First-principles data

| formula | system | theory | net spin moment of the cell [μB] | largest spin moment on one atom [μB] |
|---|---|---|---|---|
| Ti2TeSe6 | vanadium substitutional on tellurium in a sheet, 1 of 5 replaced | hybrid DFT (HSE06) | 1 | 1.321 |